Computed values

| Crystal | Space group | System | Theory | Remark | Result |
|---|---|---|---|---|---|
| zinc succinate | C2/c, #15 | - | r2SCAN+rVV10 | - | crystal density 2.47 g/cm³; energy relative to competing phases 113 meV/atom; cohesive energy 4.92 eV/atom |
| film of ReO3-type ScF₃(110) on orthorhombic LaInO₃(100) | - | - | r2SCAN+rVV10 | - | ideal work of separation (W_sep) 2.09 J m⁻²; shortest interatomic distance across the interface 1.97 Å; interface dipole Δ 2.76 eV |
| monoclinic Li₃TaO₄(001) on top of B1 MgO(100) | - | - | r2SCAN+rVV10 with HSE06 band edges | - | VBO (Li₃TaO₄ − MgO) -0.532 eV; CBO (Li₃TaO₄ − MgO) -1.07 eV |
| film of tetragonal Ni₃P(110) on MgCu2-type ScNi₂(111) | - | - | r2SCAN+rVV10 | - | ideal work of separation (W_sep) 3.54 J m⁻²; shortest interatomic distance across the interface 2.21 Å; contact potential across the interface 1.09 eV |
| orthorhombic FeP₂(101) on top of tetragonal BaTiO₃(100) | - | - | r2SCAN+rVV10 with HSE06 band edges | - | VBO (FeP₂ − BaTiO₃) 1.98 eV; CBO (FeP₂ − BaTiO₃) 0.311 eV |
| Ru(0001) on a Ga₂O₃(100) (β-gallia type) substrate | - | - | r2SCAN+rVV10 | - | equilibrium interface separation d_eq 2.33 Å |
| cubic PbTe(100) on top of orthorhombic Ba₅Sb₄(100) | - | - | r2SCAN+rVV10 with HSE06 band edges | - | VBO (PbTe − Ba₅Sb₄) -0.184 eV; CBO (PbTe − Ba₅Sb₄) -0.513 eV |
| film of trigonal Si₃N₄(10-10) on tetragonal AlInP₂(112) [zincblende (110)] | - | - | r2SCAN+rVV10 | - | ideal work of separation (W_sep) 2.14 J m⁻²; shortest interatomic distance across the interface 1.86 Å; interface dipole Δ 1.64 eV |
| praseodymium ruthenium germanide (PrRu₂Ge₂) | I4/mmm, #139 | (001) face | r²SCAN | - | electron work function 2.34 eV |
| Ag(001) on TiO2-ended SrTiO3(001) (cubic perovskite structure) | - | - | r2SCAN+rVV10 | this method failed a lab check: a work of adhesion's change between two substrates | separation work 0.910 J m⁻²; work of adhesion W_ad (at most 2γ_metal) 0.905 J m⁻²; Young contact angle θ_Y 108 deg |
| Ga₂AsSb(001)/YAs interface | - | - | r2SCAN with HSE06 band edges | this method failed a lab check: a barrier's change between two contacts on one III–V crystal; this method failed a lab check: a barrier's change between two nitrides or other such compounds on Si or Ge | barrier height Φ_Bn 0.308 eV; barrier height Φ_Bp 0.103 eV |
| film of hexagonal MoC(11-20) on monoclinic HfZrO₄(10-2) [ferroelectric hafnia (210)] | - | - | r2SCAN+rVV10 | - | shortest interatomic distance across the interface 1.99 Å; interface dipole Δ 0.563 eV |
| Fm-3m Au(111) on Pbcn BiVO4(010), fit 2 | - | - | r2SCAN+rVV10 | - | shortest interatomic distance across the interface 2.39 Å; interface dipole Δ 0.0134 eV |
| orthorhombic SrBi₂Ta₂O₉(100) on top of cubic VFeSb(100) | - | - | r2SCAN+rVV10 with HSE06 band edges | - | VBO (SrBi₂Ta₂O₉ − VFeSb) -2.48 eV; CBO (SrBi₂Ta₂O₉ − VFeSb) -0.185 eV |
| film of hexagonal WSe₂(0001) on trigonal Hf₂N₂S(0001) | - | - | r2SCAN+rVV10 | - | ideal work of separation (W_sep) 0.377 J m⁻²; shortest interatomic distance across the interface 3.23 Å; interface dipole Δ -0.159 eV |
| tetragonal Ba₂SnO₄(001) on top of hexagonal CdS(10-10) | - | - | r2SCAN+rVV10 with HSE06 band edges | - | VBO (Ba₂SnO₄ − CdS) -0.771 eV; CBO (Ba₂SnO₄ − CdS) 1.46 eV |
| film of B2 TmTl(110) on monoclinic CuAl(10-1) | - | - | r2SCAN+rVV10 | - | ideal work of separation (W_sep) 2.24 J m⁻²; shortest interatomic distance across the interface 2.54 Å; contact potential across the interface -0.532 eV |
| junction between Al₀.₁₂₅Ga₀.₈₇₅N and In₀.₀₆₂₅Al₀.₁₈₇₅Ga₀.₇₅N, strained to GaN (0001) | - | - | HSE06+SOC | - | CBO (In₀.₀₆₂₅Al₀.₁₈₇₅Ga₀.₇₅N − Al₀.₁₂₅Ga₀.₈₇₅N) -0.101 eV; theoretical band gap of Al₀.₁₂₅Ga₀.₈₇₅N 3.47 eV; theoretical band gap of In₀.₀₆₂₅Al₀.₁₈₇₅Ga₀.₇₅N 3.31 eV |
| Ag(111) on an ilmenite-structured MgTiO₃(0001) substrate | - | - | r2SCAN+rVV10 with HSE06 band edges | - | barrier height Φ_Bn 2.48 eV |
| film of hexagonal SrAgP(10-10) on cubic Si(100) | - | - | r2SCAN+rVV10 | - | shortest interatomic distance across the interface 2.28 Å; interface dipole Δ -1.26 eV |
| film of D019 Ti₃Al(10-10) on tetragonal NbO₂(100) | - | - | r2SCAN+rVV10 | this method failed a lab check: work of separation | ideal work of separation (W_sep) 3.57 J m⁻² |
| orthorhombic Rb₂PtS₂(001) on top of tetragonal CuGaS₂(110) | - | - | r2SCAN+rVV10 with HSE06 band edges | - | VBO (Rb₂PtS₂ − CuGaS₂) 1.48 eV; CBO (Rb₂PtS₂ − CuGaS₂) 1.71 eV |
| tetragonal CuAl₂(211) on top of trigonal BaSb₂O₆(10-11) | - | - | r2SCAN+rVV10 with HSE06 band edges | this method failed a lab check: a barrier's change between two metals on one substrate | barrier height Φ_Bn 0.843 eV; barrier height Φ_Bp 4.02 eV |
| single-layer MoSi₂N₄ contacted by Sb(0001) | - | - | r2SCAN+rVV10 with HSE06 band edges | this method failed a lab check: a barrier's change between two contacts, against spectra | barrier height Φ_Bn 0.595 eV; barrier height Φ_Bp 1.78 eV |
| fcc Co(111) on top of proustite Ag₃AsS₃(11-20) | - | - | r2SCAN+rVV10 with HSE06 band edges | this method failed a lab check: a barrier's change between two metals on one substrate | barrier height Φ_Bn 0.713 eV; barrier height Φ_Bp 1.06 eV |
| film of cubic CdS(110) on tetragonal BaTiO₃(100) | - | - | r2SCAN+rVV10 | - | ideal work of separation (W_sep) 0.797 J m⁻²; shortest interatomic distance across the interface 2.38 Å; interface dipole Δ 0.811 eV |
| InAlAs₂(110)/Zn interface | - | - | r2SCAN with HSE06 band edges | this method failed a lab check: a barrier's change between two contacts on one III–V crystal; this method failed a lab check: a barrier's change between two nitrides or other such compounds on Si or Ge | barrier height Φ_Bn 0.639 eV; barrier height Φ_Bp 0.721 eV |
| face-centered cubic Al(111) on top of orthorhombic RuGa₂(010) | - | - | r2SCAN+rVV10 with HSE06 band edges | this method failed a lab check: a barrier's change between two metals on one substrate | barrier height Φ_Bn 0.374 eV; barrier height Φ_Bp 0.216 eV |
| film of monoclinic NbSb₂(10-1) on tetragonal Ta₂Ni(101) | - | - | r2SCAN+rVV10 | - | ideal work of separation (W_sep) 3.26 J m⁻²; shortest interatomic distance across the interface 2.35 Å; contact potential across the interface 0.873 eV |
| film of face-centered cubic Rh(111) on rhombohedral InSe(0001) | - | - | r2SCAN+rVV10 | - | shortest interatomic distance across the interface 2.42 Å; interface dipole Δ 0.578 eV |
| P6/mmm ZrB2(10-11) on Fm-3m RbH(100) | - | - | r2SCAN+rVV10 with HSE06 band edges | this method failed a lab check: a barrier's change between two metals on one substrate | barrier height Φ_Bn 0.667 eV; barrier height Φ_Bp 3.23 eV |
| β-Al0.75In0.25GaO3/β-Al0.5In0.5GaO3 on β-AlIn0.5Ga0.5O3(−201) | - | - | a dielectric-dependent hybrid+SOC | - | CBO (β-Al₀.₅In₀.₅GaO₃ − β-Al₀.₇₅In₀.₂₅GaO₃) -0.324 eV; theoretical band gap of β-Al₀.₇₅In₀.₂₅GaO₃ 5.38 eV; theoretical band gap of β-Al₀.₅In₀.₅GaO₃ 4.76 eV |